[r2SCAN+rVV10] cubic Cu (copper) in Fm-3m: bulk modulus = 171 GPa [measured: bulk modulus = 137 GPa (fcc, 298 K)]
[r²SCAN] orthorhombic MgNi5B2 in Immm: bulk modulus = 182 GPa
[r2SCAN+rVV10] α-cristobalite SiO2 in P41212: bulk modulus = 18 GPa [measured: bulk modulus = 16.4 GPa (α-cristobalite, 298 K, adiabatic)]
[r²SCAN] MnAuSe4 in P2/m: bulk modulus = 36 GPa
[PBEsol] epsilon-Fe2N-type tungsten semicarbide: bulk modulus = 359 GPa
[r²SCAN] inverse trirutile V2WO6: bulk modulus = 223 GPa
[r²SCAN] tetragonal Ir5Sn7 in I4mm: bulk modulus = 156 GPa
[r²SCAN] cubic Fe2TiSi in Fm-3m: bulk modulus = 251 GPa
[r²SCAN] monoclinic Zr6Co2N in P2_1/c: bulk modulus = 131 GPa
[r²SCAN] Sc2ZrTe4 in C2/m: bulk modulus = 52 GPa
[r²SCAN] tetragonal Nd2Mn3CuGe4 in P-4m2: bulk modulus = 88 GPa
[r²SCAN] monoclinic Sr2Pb3O8 in C2/m: bulk modulus = 94 GPa